DFT results

Q: What does hybrid DFT (HSE06) give for FeBiPb₂O₆ [C2/m]?
A: The largest unsigned sphere-projected magnetic moment among iron sites is 3.98 μ_B.

Task: estimate the r²SCAN+rVV10 result for Bi₂PtY₅ [Pnma].
Answer: μ_Pt 0.03 μ_B

Q: What does DFT (r2SCAN) give for CaMgSi [P21/m]?
A: The compression modulus is 53 GPa.

Q: What does r²SCAN+U give for CrVP₂O₈F₂ [P-1]?
A: The compression modulus is 67 GPa.

Q: What does DFT (r2SCAN) give for Ba2PbOsO6 [P-1]?
A: The dNN(Os–O) is 1.91 Å, the dNN(Pb–O) is 2.45 Å and the dNN(Ba–O) is 2.68 Å.

Task: estimate the r²SCAN+U result for CaFe3Si2O8(OH) [P21/c].
Answer: energy above the ground-state hull 0.0 meV atom⁻¹ and ρ 4.03 g cm⁻³
Experimentally, it has a density of 4 g/cm³ (ilvaite, specific gravity).

Task: estimate the DFT (r2SCAN) result for InPtHf [P-62m].
Answer: volume per atom 19.2 Å³/atom

Task: estimate the DFT (r2SCAN) result for Sr2PtGe2 [C2/m].
Answer: ε1 at 633 nm 2.9 and ε2 at 633 nm 14

Task: estimate the DFT (r2SCAN) result for NbRh₃Sr₈O₁₆ [I-42m].
Answer: calculated band gap Eg 0.00 eV

Q: What does DFT (r2SCAN) give for ZnAg₃Ba₃ [C2/m]?
A: The formation enthalpy is -0.25 eV/atom.

Task: estimate the DFT (r2SCAN) result for NH₄CsBr₂ [I4₁/amd].
Answer: energy above the ground-state hull 30 meV atom⁻¹, cohesive energy Ec 3.09 eV/atom and ρ 2.90 g cm⁻³

Q: What does DFT (r2SCAN) give for half-Heusler NiTbSb?
A: The elastic tensor component C11 is 209 GPa, the elastic tensor component C12 is 44.6 GPa and the elastic tensor component C44 is 50.6 GPa.

Task: estimate the DFT (r2SCAN) result for AlBaSi [P6₃/mmc].
Answer: bare plasma frequency ωpl 3.33 eV, rms electron group velocity at EF 5.08 ×10⁵ m/s, bulk resistivity × electron mean free path 22.8 ×10⁻¹⁶ Ω m², minimum unscreened plasma frequency 2.19 eV, largest intraband plasma frequency 3.77 eV and ρ × λ (best axis) 18.0 ×10⁻¹⁶ Ω m²

Q: What does r²SCAN with spin–orbit coupling give for UAcN₃ [Pm-3m]?
A: The ΔSO is 1.90 eV, the spin splitting ΔEVB is 0.00 meV, the valence-band spin-splitting strength αv is 0.00 eV Å, the SOC-induced conduction-band spin splitting is 0.00 meV and the conduction-band spin-splitting coefficient α is 0.00 eV Å.

Q: What does r²SCAN+rVV10 shifted to the HSE06 gap give for PmLaBr₅ [P2₁/m]?
A: The principal refractive index at 589 nm (33° from a) is 2.05, the refractive index (589 nm, 31° from c) is 2.32 and the refractive index n along [010] at λ = 589 nm is 2.33.

Q: What does DFT (r2SCAN) give for Mg2Rh5B4 [Fmmm]?
A: The average net Bader charge per Mg atom is 1.66 e, the average net Bader charge per Rh atom is -0.64 e and the average net Bader charge per B atom is -0.03 e.

Q: What does DFT (r2SCAN) give for Zn₆Co₆Hf [Immm]?
A: The volume per atom is 13.0 Å³/atom.

Task: estimate the r²SCAN+U shifted to the HSE06 gap result for Fe2P2O7 [P21/c].
Answer: long-wavelength index of refraction 1.72, ε_inf 2.96, index of refraction n for 589 nm light 1.74, optical anisotropy Δn in the long-wavelength limit 0.036, birefringence Δn at 589 nm 0.039 and V-number 54

Task: estimate the DFT (r2SCAN) result for Sc₃TlCs₂F₁₂ [R-3m].
Answer: volume per atom 18.7 Å³/atom

Task: estimate the r²SCAN+rVV10 result for PuTh₃Cs₄S₈ [R-3m].
Answer: Cs 5p PDOS per atom integrated over occupied states 5.9, occupied Cs 5p band center relative to the Fermi level -10.44 eV, Th 6d PDOS per atom integrated over occupied states 2.5, Th 5f PDOS per atom integrated over occupied states 0.5, occupied Th 5f band center relative to the Fermi level -3.55 eV and Pu 6d PDOS per atom integrated over occupied states 1.9

Q: What does DFT (r2SCAN) give for V₅KSe₈ [Cm]?
A: The elastic tensor component C46 is 10.5 GPa.

Task: estimate the DFT (r2SCAN) result for Ga₃Y₂ [Fdd2].
Answer: resistivity–mean free path product along the worst axis 36.9 ×10⁻¹⁶ Ω m²

Task: estimate the r²SCAN+rVV10 result for Sn₃S [Pmm2].
Answer: unscreened Drude ħω_p 5.77 eV, lowest bare plasma energy over all polarisations 5.49 eV, lowest-energy plasmon 14.84 eV, quasi-static Q_LSPR (−ε1/ε2) at 633 nm 0.28, solar absorptance αs (opaque) 36 % and fraction of daylight transmitted by a 10-nm-thick film 23 %

Task: estimate the DFT (r2SCAN) result for RuZnLa₂O₆ [P2₁/m].
Answer: energy above the ground-state hull 28 meV atom⁻¹, cohesive energy Ec 5.82 eV/atom and ρ 7.12 g cm⁻³